{"formula": "triclinic CeCl8Li2Pb", "sg": "P-1, No. 2", "xc": "r²SCAN+rVV10 shifted to the HSE06 gap", "index of refraction at 589 nm along a principal axis tilted 31° from b": 1.88, "refractive index at 589 nm for light polarized at 29° to a": 2.02, "principal index of refraction at λ = 589 nm with vibration direction 8° from c": 2.12}
{"formula": "tetragonal F6Fe4O", "sg": "P4_2/nmc, No. 137", "xc": "hybrid DFT (HSE06)", "calculated electronic band gap [eV]": 3.11}